When orthorhombic Mg$_2$ZnO$_3$ (space group Immm, no. 71) is calculated with a fit to the RPA's screening (on r2SCAN's bands), the screening parameter μ is 1.47 Å⁻¹.
When triclinic Be$_2$Al$_3$BS$_8$ (space group P1, no. 1) is calculated with DFT-r2SCAN, the heat of formation is -1.07 eV/atom.
We ran the Bethe-Salpeter equation (on r2SCAN's bands) on rhombohedral Rb$_4$NaEr$_2$(SeO$_3$)F$_9$ (space group R3m, no. 160) (gap: G0W0) and found that its lowest singlet exciton binding energy from the Bethe–Salpeter equation is 2.298 eV, its splitting between the lowest singlet and the lowest bright exciton is 0.000 meV, its energy difference ΔE between the first non-dark singlet state and the lowest singlet state is 0.000 meV, its total oscillator strength density of the lowest-lying bright exciton is 1.01 per nm³, its f$_{osc}$ (first bright exciton, optimal polarization) is 1.5 per nm³ and its singlet–triplet energy gap ΔE$_{ST}$ is 1145.8 meV.
We ran DFT-r2SCAN on Th2Mn6NiPtP24 (space group R-3) and found that its volume is 14.6 Å3/atom.
When aragonite-type PrBO$_3$ is calculated with fully quasi-harmonic phonons in HSE06 (with r2SCAN's k-mesh correction), the average linear thermal expansion coefficient at 300 K (HSE06, full QHA) is 13.7 ppm/K.
When Cu3WO6 (space group Pa-3) is calculated with DFT-HSE06, the theoretical E$_g$^dir is 3.42 eV, the ρ$_{calc}$ is 6.60 g/cm³ and the energy relative to the most stable decomposition products is 3 meV per atom. When it is measured, the density is 6620 kg/m³.
When Hg3Te2I2 (space group Cmm2) is calculated with r2SCAN, static, by perturbation theory, the static Kurtz–Perry effective NLO coefficient d$_{KP}$ is 66.54 pm/V and the largest static nonlinear optical coefficient d for parallel polarisations is 100.77 pm/V.
When orthorhombic WO (space group Cccm, no. 66) is calculated with r2SCAN+U, the largest site-resolved magnetic moment is 1.58 Bohr magnetons, the J$_s$ is 0.00 T, the modulus of the electron spin polarization P(E$_F$) is 0.00 % and the FM stabilisation energy against the most favourable competing order is -355 meV per magnetic atom.
When trigonal Ge$_2$Te$_3$ (space group P-31m, no. 162) (temperature: 600, bands: hse06, carriers: electrons, doping: 19) is calculated with AMSET without the carriers' screening of phonons (r2SCAN's bands fitted to HSE06's, with spin-orbit coupling), the electron mobility at 600 K (AMSET) is 442 cm2/V·s, the second-best-axis μ$_n$ at 600 K computed with AMSET is 458 cm2/V·s, the relative contribution of polar optical phonons to electron scattering in the pure crystal at 600 K is 81 %, the inverse electron lifetime due to polar phonons in the impurity-free crystal at 600 K is 13.9 per ps, the μ$_n$ from AMSET at 600 K and 10¹⁹ electrons/cm³ is 229 cm2/V·s and the n-type electrical conductivity from AMSET at a carrier density of 10¹⁹ cm⁻³ and T = 600 K is 367 S/cm.
When cubic LiHfPtTl (space group F-43m, no. 216) is calculated with DFT-HSE06, the theoretical bandgap is 1.28 eV.
We ran DFT-r2SCAN on orthorhombic Be$_6$SiO$_8$ (space group Pnma, no. 62) and found that its bulk modulus is 184 GPa.
When Sc2Ga3HO6F (space group P2/m) is calculated with DFT-r2SCAN, the shear modulus is 28 GPa and the modulus of elasticity is 70 GPa.
When HfZr (space group P-6m2) is calculated with DFT-r2SCAN, the volume is 22.9 Å3/atom.
When triclinic SiPF$_7$ (space group P1, no. 1) is calculated with BSE on r2SCAN, the X-ray linear dichroism (XLD) at the phosphorus K edge is 1.88 Mb and the E$_{CBM}$ − E$_{peak}$ for the first P K-edge XANES peak (BSE) is 7.1 eV.
When tetragonal Fe$_4$CoNi (space group P4/mmm, no. 123) is calculated with DFT-r2SCAN, the heat of formation is -0.09 eV/atom.
We ran Boltzmann equation in PET-MAD, on a structure that the potential relaxed and DFT didn't on trigonal Ba$_5$Sn$_2$Te$_2$O$_{15}$ (space group P-3m1, no. 164) (temperature: 300) and found that its Tr(κ$_L$)/3 at 300 K (BTE, ML interatomic potential) is 2.85 W/mK, its largest principal value of the lattice thermal conductivity tensor at 300 K (machine learning interatomic potential, phonon BTE) is 3.38 W/mK, its phonon thermal conductivity κ$_{ph}$ in the direction where it is lowest, from the Boltzmann equation with an ML potential at 300 K is 1.81 W/mK, its anisotropy factor κ$_{lat}$(max)/κ$_{lat}$(min) at T = 300 K from the BTE with MLIP force constants is 1.87, its direction-averaged LTC in the isotopically pure limit at 300 K (MLP-based phonon BTE) is 2.90 W/mK and its MLIP-BTE average phonon linewidth normalized by frequency at 300 K is 2.44 %.